Calculated properties

AlN (wurtzite), B content 2.08% of cation sites, stress-free, one quasi-random Al47BN48 cell, lowest unconstrained path found for polarization reversal in 48 formula units by r2SCAN meta-GGA (remark: not checked against measurements) -> switching barrier 85.7 meV per formula unit
GaN (wurtzite), In content 33.3% of cation sites, (0001) film at -1% biaxial strain, one quasi-random Ga32In16N48 cell, lowest unconstrained path found for polarization reversal in 48 formula units by r²SCAN+rVV10 -> volume per cation site (at the transition state) 25.54 Å³, c/a ratio (at the transition state) 1.699, calculated band gap (at the transition state) 1.34 eV
the reaction Co(acac)2(g) + SiCl4(g) + 3 H2(g) → CoSi(s) + 2 CH2CCHCCH(g) + 4 HCl(g) + 4 H2O(g), acac: acetylacetonate by rev-vdW-DF2 (remark: this method missed its lab check, putting depositions too far uphill) -> electronic reaction energy 9.11 eV, reaction free energy with each gas at 1 bar (200 °C) 4.57 eV, reaction free energy with each gas at 1 bar (300 °C) 3.68 eV, reaction free energy with each gas at 1 bar (400 °C) 2.79 eV
amorphous In-Ga-Zn oxide (In:Ga:Zn = 1:1:2), In atom (neighbours O at 2.06, 2.22, 2.26, 2.33, 2.52 and 2.55 Å; nearest metal Zn at 2.77 Å; 2.78 Å from the defect) with the most spin in its sphere at an O vacancy (charge +1; the missing O was bonded to 2 In and 2 Zn; nearest metals Zn at 1.7 Å, In at 2.3 Å, In at 2.8 Å, Zn at 3.1 Å and Ga at 3.1 Å) by r2SCAN meta-GGA (remark: a learned potential made the glass; it may ionize in a larger cell; this form is never the stable one in HSE06) -> net s spin on the atom (in its PAW sphere) 0.079 electrons, net p spin on the atom (in its PAW sphere) 0.039 electrons, net d spin on the atom (in its PAW sphere) 0.004 electrons
clean Si(001)-2×1, reaction SiH3CH3(g) → SiH3* + CH3* (dissociative adsorption; the two halves go to the two atoms of one dimer) at whichever two nearby dimer atoms give the lowest path (bare Si and bare Si), 2.36 nm² cell by r²SCAN+rVV10 (remark: this method missed its lab check on barriers) -> activation barrier (from the adsorbed state) 1.29 eV, transition-state energy (relative to the separated reactants) 0.68 eV, reverse barrier 3.01 eV, overall barrier (largest rise from any state to a later one) 1.29 eV
gas-phase oxidative addition CoCp(CO) + NH3 → CoH(NH2)Cp(CO) by ωB97M-V//ωB97X-D3(BJ) -> Eckart tunneling factor at the highest transition state (100 °C, singlet path) 1.8, Eckart tunneling factor at the highest transition state (200 °C, singlet path) 1.5, Eckart tunneling factor at the highest transition state (300 °C, singlet path) 1.3, Eckart tunneling factor at the highest transition state (400 °C, singlet path) 1.2
amorphous Si3N4 film surface with NH2 and NH site densities of 4.3 and 4.3 nm⁻², respectively, tetrakis(ethylmethylamido)hafnium adsorbed on a full inhibitor layer of acetic acid (bound by AcOH + NH2* → C2H3O2* + NH3; 4.3 per nm²), less one molecule per cell,, 1.16 nm² cell, gas at 10 Pa by transition-state theory on optB88-vdW//r²SCAN+rVV10 (remark: not checked against measurements; crowded by its periodic images; one patch of a glass that a learned potential made; the slab has a lower form; with estimated vibrations) -> log10 of the equilibrium fractional coverage by the intact molecule, ignoring reactions (250 °C) -4.8
gas-phase dissociative ionization e⁻ + GeH2(NMe2) → GeH(NMe2)⁺ + H + 2 e⁻ by r²SCAN-D4//ωB97X-D3(BJ) (remark: not checked against measurements) -> thermochemical threshold energy at 0 K 10.00 eV
the reaction SiF* + H* → HF* + Si* on Ru(0001) by r²SCAN+rVV10//rev-vdW-DF2 (remark: not checked against measurements) -> reaction energy (each species adsorbed separately) 2.19 eV
InAs (F-43m, No. 216), Zn_In at the (111) intrinsic stacking fault, charge -1 by PBEsol on rescaled r²SCAN geometries (VASP) (remark: not checked against measurements; uncertain by about 0.005 eV from the potential step across the fault) -> segregation energy (on the site nearest the fault plane, negative if bound, from the side of the polar fault on which the guest's energy is lower) 0.044 eV, segregation energy (on the lowest site near the fault, negative if bound, from the side of the polar fault on which the guest's energy is lower) 0.022 eV
Rh (Fm-3m, No. 225), in tension along [110], other stresses relaxed by r2SCAN meta-GGA -> strain energy (at 1% tensile strain) 1.7 meV/atom, strain energy (at 2.5% tensile strain) 10.4 meV/atom, strain energy (at 5% tensile strain) 37.4 meV/atom, strain energy (at 7.5% tensile strain) 74.2 meV/atom, strain energy (at 8.8% tensile strain) 94.2 meV/atom, strain energy (at 10% tensile strain) 114.3 meV/atom
gas-phase ion-pair formation e⁻ + YCl2(OEt) → YCl2⁻ + OEt⁺ (rearranged) + e⁻ by CCSD(T)//ωB97X-D3(BJ) (remark: not checked against measurements) -> thermochemical threshold energy at 0 K 9.84 eV
gas-phase silylation reaction SiH2Cl2 + SiH4 → SiH3SiHCl2 + H2 by transition-state theory with Eckart tunneling on ωB97M-V//ωB97X-D3(BJ) (remark: not checked against measurements) -> log10 of the rate constant in cm³ molecule⁻¹ s⁻¹ (100 °C, high-pressure limit) -51.7, log10 of the rate constant in cm³ molecule⁻¹ s⁻¹ (200 °C, high-pressure limit) -43.6, log10 of the rate constant in cm³ molecule⁻¹ s⁻¹ (300 °C, high-pressure limit) -38.2, log10 of the rate constant in cm³ molecule⁻¹ s⁻¹ (400 °C, high-pressure limit) -34.3
SiH3Cl* on Mo(321) by optB88-vdW//rev-vdW-DF2 (remark: the same calculation in rev-vdW-DF2 missed its lab check on binding energies; some starts fell apart, so it may be short-lived) -> harmonic free energy of adsorption at 10 Pa (200 °C) -0.96 eV, harmonic free energy of adsorption at 10 Pa (300 °C) -0.71 eV, harmonic free energy of adsorption at 10 Pa (400 °C) -0.46 eV
W (Im-3m, No. 229), hop of a single Co impurity into an adjacent W vacancy, 2.74 Å jump with fractional vector 0.5, 0.5, 0.5 by r²SCAN + a wind-force scattering model (remark: this method missed its lab check; rough, as its electronic state may switch along the path; the functionals differ widely; its sign is often wrong in transition metals) -> electron-wind coefficient K, the wind's effective charge times the resistivity (negative if pushed along the electron flow) (current along the jump) -54 μΩ cm
isolated neutral As–In diatomic system, lowest electronic state found, head-on collision, by centre-of-mass energy by scalar-relativistic LDA (remark: not checked against measurements) -> distance of closest approach (at 1000 eV) 0.649 Å, distance of closest approach (at 3000 eV) 0.4637 Å
hydroxylated m-ZrO2(-111) at a bridging OH coverage of 4.5 nm⁻², surface Zr atom (bonded to 6 O, and to O of the adsorbate; 1.7 Å below the adsorbate-free surface's top heavy atom) beside intact adsorbed MeOH, coverage 0.75 per nm² by r²SCAN on r²SCAN+rVV10 geometries (remark: a bond of the surface opens) -> Bader charge of Zr (ground state) 2.65 e, Bader charge of Zr (with the core hole, counting its charge) 2.69 e
surface reaction PH2* → PH* + H* on the Ni-terminated δ-Ni2Si(100) surface (axes b < a < c) by harmonic transition-state theory on optB88-vdW//rev-vdW-DF2 (remark: the same calculation in rev-vdW-DF2 missed its lab check on barriers) -> log10 of the forward rate constant in s⁻¹ (200 °C) 8.6, log10 of the forward rate constant in s⁻¹ (300 °C) 9.4, log10 of the forward rate constant in s⁻¹ (400 °C) 10.0, log10 of the backward rate constant in s⁻¹ (300 °C, per site at unit coverages) 10.7
Si-Si bond hydrolysis (Si cluster model: Si(SiH3)(OH)2-SiH3, assisting ion: F⁻, solvent: water), 3 further explicit waters, etchant at 1 mol/L, associative path by ωB97M-V/SMD//B3LYP-D4 (remark: this method missed its lab check) -> electronic energy of the reactant complex relative to the separated reactants -54.4 kJ/mol, electronic energy of the first transition state relative to the separated reactants (Si-O forms and H transfer) 9.6 kJ/mol, electronic energy of the first intermediate relative to the separated reactants (adduct) -3.4 kJ/mol, electronic energy of the second transition state relative to the separated reactants (Si-Si breaks) 4.4 kJ/mol, electronic energy of the second intermediate relative to the separated reactants (with the bond broken and a new group on the center) -13.0 kJ/mol, electronic energy of the third transition state relative to the separated reactants (2 H transfers) -2.8 kJ/mol
hydrogen interstitial (H_i) in a-In-Ga-Zn-O with In:Ga:Zn = 10:1:1, charge -1, as a hydroxyl whose O is bonded to In at 2.17 Å, Ga at 2.28 Å, In at 2.35 Å, with the next O 1.93 Å from H by r2SCAN meta-GGA (remark: a learned potential made the glass; this method's wavenumbers just missed their lab check) -> harmonic O-H stretch wavenumber 3471 cm-1, O-H bond length 0.979 Å, Bader charge of H 0.58 e
free-standing Hf0.5Zr0.5O2 slab (parent phase: tetragonal P42/nmc, orientation: (101), cation layers: 6), indexed on a 3.6 × 3.6 × 5.2 Å cell, Hf and Zr in alternate planes, bare, doped with 1 Si for Hf per 45 Å² cell, dopants in the second cation layer by LDA on r²SCAN+rVV10 geometries (remark: the same calculation in r2SCAN+rVV10 missed its lab check) -> segregation energy from the film's middle (negative if favorable) 0.008 eV per Si
HfF4 on dehydrated amorphous SiO2 with strained, exposed Si and 1.4 free OH/nm², coverage 0.69 per nm², intact by r²SCAN+rVV10 (remark: partly dissociated, with a bond stretched by over 18%; one small patch, and a learned potential made the glass; the surface is metastable, as it has a lower form; at best metastable, as a reacted form is lower in r2SCAN+rVV10) -> deformation energy of the surface 1.74 eV, deformation energy of the adsorbate 2.18 eV, interaction energy of the deformed adsorbate and surface -6.55 eV, nonlocal dispersion term of the adsorption energy -0.45 eV, zero-point energy change on adsorption 0.06 eV, highest harmonic wavenumber of the adsorbate 740 cm-1
the coincidence interface of tetragonal MoSi2(110) with β-Si3N4(0001), matched at 3:1 surface cells, rotated by 29.9°, Si3N4 strained by 3.1% and 2.8% by r2SCAN meta-GGA (remark: an idealized interface; a lower structure may exist) -> shortest Mo-N distance across the interface 2.80 Å, shortest Mo-Si distance across the interface 2.46 Å, shortest Si-N distance across the interface 1.77 Å, shortest Si-Si distance across the interface 2.51 Å
bare AlN(10-10), band of the symmetric C-H stretch of CH3 bonded to N (2 modes per cell) at the reacting site after the step SiMe3(NMe2) → SiMe3* + NMe2*, 0.9 nm² cell by DFT (PBEsol) (remark: not checked against measurements; the product may have lower forms; rough, from few k-points) -> infrared intensity (per cell, summed over both in-plane directions) 340 km/mol
interstitial H in amorphous InGaZnO4 of low density (5.24 g/cm³), charge -1, as a hydroxyl whose O is bonded to Zn at 1.98 Å, In at 2.15 Å, In at 2.31 Å, with the next O 2.37 Å from H by r2SCAN meta-GGA (remark: a learned potential made the glass; this method's wavenumbers just missed their lab check) -> harmonic O-H stretch wavenumber 3726 cm-1, O-H bond length 0.967 Å, Bader charge of H 0.60 e
bare m-HfO2(-111) surface, Hf atom (bonded to 4 N, and to 2 O of the surface) of intact adsorbed Hf(NEtMe)4, coverage 0.76 per nm² by PBEsol ΔSCF on r²SCAN+rVV10 geometries (remark: not checked against measurements; less sure for a transition metal in a compound) -> core-level Hf 4f7/2 binding-energy shift (relative to Hf bonded to 4 N in gaseous Hf(NEtMe)4) 0.49 eV
gas-phase dissociative electron attachment e⁻ + Si(iPr)F2 → Si(iPr)F⁻ + F by r²SCAN-D4//ωB97X-D3(BJ) (remark: not checked against measurements) -> thermochemical threshold energy at 0 K 4.75 eV
vacancy-compensated Mg-doped Pca2₁ Hf0.5Zr0.5O2, Mg on 3.12% of cation sites and vacancies on 1.56% of O sites, clamped to the polar phase's (111) plane at -3% biaxial strain, in its own lowest orientation, one quasi-random Zr16Hf15MgO63 cell by r²SCAN+rVV10 (remark: not checked against measurements) -> shortest edge of the pseudocubic cell 4.999 Å, middle edge of the pseudocubic cell 5.028 Å, longest edge of the pseudocubic cell 5.173 Å
Cu (Fm-3m, No. 225) by PBEsol on rescaled r²SCAN geometries (remark: not checked against measurements) -> bulk ballistic conductance per area at 300 K (along [10-1]) 1.18 ×10¹⁵ S/m²
second intermediate in the aqueous cleavage of the Si-O bond of Si-OH at a corner of the cage Si4O6, whose other corners bear H (a cluster model of SiO2) by HF, 3 further explicit waters, etchant at 1 mol/L, associative path; at this point: adduct by B3LYP-D4/C-PCM -> Si-O distance (bond to the leaving group) 1.847 Å, Si-F distance (new bond) 1.627 Å, angle between the new bond and the bond to the leaving group 84 degrees
surface reaction W(CH3)2* + H* → W(CH3)* + CH4* on the Si-terminated (112) surface of tetragonal WSi2 by rev-vdW-DF2 (remark: this method missed its lab check; a much lower path may exist) -> activation barrier from the separately adsorbed reactants 1.23 eV
amorphous Ta2O5 with 4.7 OH per nm², reaction Hf(MeCp)2Me2 → Hf(MeCp)2Me* + Me* (Hf(MeCp)2Me2 = dimethylbis(methylcyclopentadienyl)hafnium), 1.27 nm² cell by HSE06-D3(BJ)//r²SCAN+rVV10 (remark: not checked against measurements; one patch of a glass that a learned potential made; the slab has a lower form) -> reaction energy (from the separated reactants to the adsorbed products) -1.99 eV